DFT-HSE06 run on rutile SnO2 in P42/mnm, Ga on Sn's site next to Nb on Sn's site, in its lowest form at each charge (remark: not checked against measurements) finished: relaxation volume (charge state +1, electron reservoir at the VBM) = -5.0 Å³, relaxation volume at charge +1, Fermi level at the bottom of the conduction band = 3.8 Å³
DFT-HSE06 run on α-quartz GeO2 in P3121, interstitial Al, in the lowest form on its migration path (remark: not checked against measurements) finished: relaxation volume (charge state +1, electron reservoir at the VBM) = 24.1 Å³, relaxation volume at charge +1, Fermi level at the bottom of the conduction band = 33.1 Å³
DFT-r2SCAN run on aluminum arsenide (AlAs), V_Al-In_Al pair, in the energetically most favorable arrangement on its migration route (remark: a rival form or path lies close; not checked against measurements) finished: relaxation volume (charge state -3, electron reservoir at the VBM) = 0.6 Å³, relaxation volume at charge -3, Fermi level at the bottom of the conduction band = 10.1 Å³
DFT-HSE06 run on 4H-silicon carbide, S_C-As_Si pair, most stable configuration of each charge state (remark: the pair may not be bound; not checked against measurements) finished: relaxation volume (charge state +2, electron reservoir at the VBM) = 13.2 Å³, relaxation volume at charge +2, Fermi level at the bottom of the conduction band = 13.9 Å³, slope of defect formation energy vs. (001) biaxial tensile strain, charge state +2, Fermi level at VBM = -393 meV/%, dE_f/dε (uniaxial stress ∥ [100], tensile ε > 0, q = +2, E_F = E_VBM) = -156 meV/%
DFT-r2SCAN run on monoclinic hafnium oxide, Sn_Hf-C_O pair, most stable configuration of each charge state (remark: not checked against measurements) finished: relaxation volume (charge state -2, electron reservoir at the VBM) = 12.3 Å³, relaxation volume at charge -2, Fermi level at the bottom of the conduction band = 10.6 Å³, slope of defect formation energy vs. (001) biaxial tensile strain, charge state -2, Fermi level at VBM = -138 meV/%, dE_f/dε (uniaxial stress ∥ [100], tensile ε > 0, q = -2, E_F = E_VBM) = -155 meV/%